{"compound": "surface-hydroxylated α-Al2O3(0001) with bridge-bonded OH at an areal density of 15.3 nm⁻²", "system": "band of the O-H stretch of hydrogen-bonded OH bonded to two Al and Mo (the higher in wavenumber of 2 such; one mode per cell) at the reacting site after the step O-H* + MoOCl4 → O-MoOCl3* + HCl, 1.4 nm² cell", "method": "DFT (PBEsol)", "remark": "the product may have lower forms", "d_avg of the bonds involved in the stretching mode [angstrom]": 0.990}
{"compound": "fully passivated Ge(100)-2×1 with one OH on each dimer atom along one side of the row and one H on each along the other", "system": "band of the Ge-H stretch of GeH bonded to three Ge (one mode per cell) at the reacting site before the step O-H* + MoO2Cl2 → O-MoO2Cl* + HCl, 1.3 nm² cell", "method": "DFT (PBEsol)", "d_avg of the bonds involved in the stretching mode [angstrom]": 1.547}